Calculated properties

At the LDA level, Nb2WMo (Fm-3m) shows a density of states within about 0.2 eV of the Fermi level of 0.592 states/eV per atom and a mean Fermi velocity of 8.109 10⁵ m/s.